Computed values

formula & space group & experimental value & functional & remark & enthalpy of formation [eV/atom] \\
\hline
LaCrC$_{2}$ & Amm2, #38 & - & LDA & - & -0.08 \\
CuCPS & Cm, #8 & - & r²SCAN & - & 0.42 \\
Y$_{2}$CrNiGe$_{4}$ & Amm2, #38 & - & vdW-DF2 & not the ground state & -0.32 \\
Ba$_{6}$As$_{3}$P & Cm, #8 & - & r²SCAN & doubtful: it includes the strain energy of another functional's geometry & -1.29 \\
B2 NiTi & Pm-3m & formation enthalpy -67.7 kJ/mol, or -0.351 eV/atom (B2, 298.15 K, calorimetry) & HSE06 & - & -0.27 \\
La$_{2}$Pt$_{3}$Hg$_{3}$ & Amm2, #38 & - & PBEsol & - & -0.64 \\
HfZrPt$_{2}$Pd$_{4}$ & P4/mmm, #123 & - & SCAN & doubtful: it includes the strain energy of another functional's geometry & -1.05 \\
Ta$_{2}$Cu$_{3}$ & I4/mmm, #139 & - & PBEsol & - & 0.12 \\
ZnNi$_{3}$S$_{4}$ & P$\bar{4}$3m, #215 & - & WC & - & -0.30 \\
Al$_{2}$NP & Pmn2$_{1}$, #31 & - & WC & - & -0.78 \\
BaCa3O4 & Cmmm & - & PBEsol+D3 & doubtful: it includes the strain energy of another functional's geometry & -2.86 \\
BaEuIrZn$_{6}$ & P3m1, #156 & - & PBEsol & - & -0.20 \\